1. hexagonal BaCdOPo (space group P63mc), (11-20) face, 6.7 Å film: hybrid DFT (HSE06) mean nearest-neighbor separation 2.362 Å, separation of the film's two opposite outermost atomic planes 5.266 Å, minimum atomic pair distance r_min 2.071 Å
2. tetragonal GaAl4P2As3 (space group I-4m2), (100) face, 7.9 Å film: hybrid DFT (HSE06) mean nearest-neighbor separation 2.385 Å, separation of the film's two opposite outermost atomic planes 6.630 Å, minimum atomic pair distance r_min 2.331 Å
3. Pt7Ag6 (space group R-3m), (10-11) surface, 9.0 Å film: DFT (r2SCAN) mean nearest-neighbor separation 2.694 Å, separation of the film's two opposite outermost atomic planes 8.092 Å, minimum atomic pair distance r_min 2.596 Å
4. monoclinic Pb7Se6Te (space group C2/m), (100) face, 13.6 Å film: hybrid DFT (HSE06) mean nearest-neighbor separation 2.865 Å, separation of the film's two opposite outermost atomic planes 12.61 Å, minimum atomic pair distance r_min 2.771 Å
5. tetragonal Ba4SbTe2Cl (space group I4/mmm), (100) face, 3.4 Å film: hybrid DFT (HSE06) mean nearest-neighbor separation 3.348 Å, separation of the film's two opposite outermost atomic planes 0.000 Å, minimum atomic pair distance r_min 3.274 Å
6. monoclinic Li2CaI4 (space group C2/m), (110) face, 4.3 Å film: hybrid DFT (HSE06) mean nearest-neighbor separation 2.753 Å, separation of the film's two opposite outermost atomic planes 3.079 Å, minimum atomic pair distance r_min 2.678 Å
7. cubic DyPtSb (space group F-43m), (110) face, 4.6 Å film: DFT (PBEsol) mean nearest-neighbor separation 2.677 Å, separation of the film's two opposite outermost atomic planes 2.465 Å, minimum atomic pair distance r_min 2.658 Å
8. GaAl3P2Sb2 (space group Cm), (010) surface, 6.2 Å film: hybrid DFT (HSE06) mean nearest-neighbor separation 2.423 Å, separation of the film's two opposite outermost atomic planes 4.818 Å, minimum atomic pair distance r_min 2.310 Å
9. tetragonal Nb4VIr5 (space group P4/mmm), (101) face, 11.2 Å film: DFT (r2SCAN) mean nearest-neighbor separation 2.641 Å, separation of the film's two opposite outermost atomic planes 10.55 Å, minimum atomic pair distance r_min 2.511 Å
10. tetragonal MgLaIrGe2 (space group I-4m2), (100) face, 8.3 Å film: DFT (r2SCAN) mean nearest-neighbor separation 2.624 Å, separation of the film's two opposite outermost atomic planes 6.697 Å, minimum atomic pair distance r_min 2.457 Å
11. monoclinic SrPt2SnAs (space group P21/m), (010) face, 8.9 Å film: DFT (r2SCAN) mean nearest-neighbor separation 2.660 Å, separation of the film's two opposite outermost atomic planes 7.254 Å, minimum atomic pair distance r_min 2.459 Å
12. tetragonal ZnO (space group I4cm), (110) face, 9.0 Å film: hybrid DFT (HSE06) mean nearest-neighbor separation 1.897 Å, separation of the film's two opposite outermost atomic planes 7.424 Å, minimum atomic pair distance r_min 1.846 Å
13. orthorhombic WMoIrAg (space group Pmma), (001) face, 9.8 Å film: DFT (r2SCAN) mean nearest-neighbor separation 2.689 Å, separation of the film's two opposite outermost atomic planes 7.845 Å, minimum atomic pair distance r_min 2.663 Å
14. orthorhombic CaPtZn3 (space group Cmcm), (110) face, 5.1 Å film: DFT (r2SCAN) mean nearest-neighbor separation 2.535 Å, separation of the film's two opposite outermost atomic planes 3.099 Å, minimum atomic pair distance r_min 2.446 Å
15. hexagonal Y2SnN (space group P63/mmc), (11-20) face, 8.7 Å film: DFT (r2SCAN) mean nearest-neighbor separation 2.496 Å, separation of the film's two opposite outermost atomic planes 7.212 Å, minimum atomic pair distance r_min 2.232 Å
16. tetragonal MgZrN2 (space group I41/amd), (110) face, 4.7 Å film: hybrid DFT (HSE06) mean nearest-neighbor separation 2.117 Å, separation of the film's two opposite outermost atomic planes 3.048 Å, minimum atomic pair distance r_min 2.075 Å
17. tetragonal SrPdZnSn2 (space group P4/nmm), (100) face, 4.5 Å film: DFT (r2SCAN) mean nearest-neighbor separation 2.787 Å, separation of the film's two opposite outermost atomic planes 2.663 Å, minimum atomic pair distance r_min 2.659 Å
18. monoclinic Y2Nb2C3 (space group C2/m), (001) face, 10.9 Å film: DFT (r2SCAN) mean nearest-neighbor separation 2.199 Å, separation of the film's two opposite outermost atomic planes 8.935 Å, minimum atomic pair distance r_min 2.011 Å
19. tetragonal ScFeC2 (space group P4/nmm), (100) face, 5.0 Å film: DFT (r2SCAN) mean nearest-neighbor separation 1.764 Å, separation of the film's two opposite outermost atomic planes 3.523 Å, minimum atomic pair distance r_min 1.297 Å
20. trigonal K2Pb2AsSb (space group P3m1), (11-20) face, 8.8 Å film: hybrid DFT (HSE06) mean nearest-neighbor separation 3.004 Å, separation of the film's two opposite outermost atomic planes 8.134 Å, minimum atomic pair distance r_min 2.667 Å
21. tetragonal Zr6C2N (space group P42/mnm), (100) face, 10.8 Å film: DFT (r2SCAN) mean nearest-neighbor separation 2.252 Å, separation of the film's two opposite outermost atomic planes 9.948 Å, minimum atomic pair distance r_min 2.130 Å
22. monoclinic MgCdZnTe3 (space group Cm), (010) face, 6.7 Å film: hybrid DFT (HSE06) mean nearest-neighbor separation 2.680 Å, separation of the film's two opposite outermost atomic planes 4.928 Å, minimum atomic pair distance r_min 2.589 Å
23. Y5RhPd4 (space group P4/mmm), (110) surface, 4.9 Å film: DFT (r2SCAN) mean nearest-neighbor separation 2.770 Å, separation of the film's two opposite outermost atomic planes 2.589 Å, minimum atomic pair distance r_min 2.717 Å
24. Au2CuSn4 (space group C2/m), (001) surface, 11.7 Å film: DFT (r2SCAN) mean nearest-neighbor separation 2.696 Å, separation of the film's two opposite outermost atomic planes 9.247 Å, minimum atomic pair distance r_min 2.664 Å
25. orthorhombic Pb2SnS3 (space group Immm), (001) face, 12.4 Å film: DFT (r2SCAN) mean nearest-neighbor separation 2.720 Å, separation of the film's two opposite outermost atomic planes 10.91 Å, minimum atomic pair distance r_min 2.677 Å
26. Ba4PI5 (space group C2/m), (010) surface, 9.7 Å film: hybrid DFT (HSE06) mean nearest-neighbor separation 3.245 Å, separation of the film's two opposite outermost atomic planes 8.294 Å, minimum atomic pair distance r_min 2.975 Å
27. monoclinic Rb2ZrCl4Br2 (space group C2/m), (010) face, 7.2 Å film: hybrid DFT (HSE06) mean nearest-neighbor separation 2.730 Å, separation of the film's two opposite outermost atomic planes 6.923 Å, minimum atomic pair distance r_min 2.429 Å
28. orthorhombic Pb3Sn2SeTe4 (space group Imm2), (100) face, 8.9 Å film: DFT (r2SCAN) mean nearest-neighbor separation 2.945 Å, separation of the film's two opposite outermost atomic planes 6.933 Å, minimum atomic pair distance r_min 2.728 Å
29. PdZrWSe6 (space group Cm), sheet, 1 layer: r2SCAN+D3(BJ) mean nearest-neighbor separation 2.528 Å, out-of-plane distance between the outermost atoms 3.913 Å, a 3.397 Å, unit-cell parameter b 19.05 Å
30. tetragonal CaAg4Zn2 (space group I4/mmm), (101) face, 12.5 Å film: DFT (r2SCAN) mean nearest-neighbor separation 2.735 Å, separation of the film's two opposite outermost atomic planes 10.90 Å, minimum atomic pair distance r_min 2.621 Å
31. monoclinic HfZrSeTe3 (space group Cm), 2D slab, 2 layers: r2SCAN+D3(BJ) mean nearest-neighbor separation 2.776 Å, out-of-plane distance between the outermost atoms 10.28 Å, mean interlayer d-spacing 6.688 Å
32. tetragonal CaScPt2Al (space group I-4m2), (100) face, 10.4 Å film: DFT (r2SCAN) mean nearest-neighbor separation 2.652 Å, separation of the film's two opposite outermost atomic planes 8.531 Å, minimum atomic pair distance r_min 2.456 Å